Computed values

| compound | space group | theory | result |
|---|---|---|---|
| hollandite-type Cr4RbO8 | - | PBE | net magnetization 0.7 Bohr magnetons per atom |
| Al2Rh | Pnma, orthorhombic | r2SCAN | mass per unit volume 5.97 g cm⁻³; energy above the convex hull of competing phases 49 meV/atom; cohesive energy 5.04 eV/atom; DOS(EF) 0.27 per eV per atom |
| PtRb2Te | Cmcm, orthorhombic | HSE06 | calculated band-gap energy 1.4 eV |
| cubic CsGeBr3 | Pm-3m, cubic | r2SCAN+rVV10 | volume 33 Å3/atom |
| AuTlSe | Cmcm, orthorhombic | HSE06 | calculated band-gap energy 1.0 eV |
| Co7Ti | Fm-3m, cubic | r2SCAN | volume 11 Å3/atom |
| UBiTe | I4/mmm, tetragonal | PBEsol | f → unoccupied band transition energy within Hubbard-I 1.1 eV |
| CaZnO2 | I41/amd | HSE06 | calculated band-gap energy 4.1 eV |
| NaRe2O6 | P4/mmm | r2SCAN | volume 12 Å3/atom |
| LiMn3O6 | P21/m | r2SCAN+U | net magnetization 0.4 Bohr magnetons per atom |
| Si7C4N4 | P3m1, trigonal | r2SCAN | net magnetization 0.0 Bohr magnetons per atom |
| PdICl | Pc, monoclinic | r2SCAN+rVV10 | calculated band gap of the free-standing monolayer 0.82 eV |